According to DFT-r2SCAN, MgPd2 (Pnma) has a theoretical band gap E_g of 0.0 eV.